Simulation summary

[DFT-r2SCAN] YVB4 (P6/mmm, hexagonal): volume per atom = 9.7 Å^3/atom
[PBE0] BeCl2 (beryllium chloride) (Pa-3, cubic): calculated bandgap energy = 8.71 eV
[r2SCAN+rVV10] MgGaAsTe (Pca21, orthorhombic), (010) facet: surface energy per unit area = 0.46 J/m^2
[DFT-r2SCAN] GdFeNi4 (Cmmm), (100) surface: surface energy per unit area = 2.12 J/m^2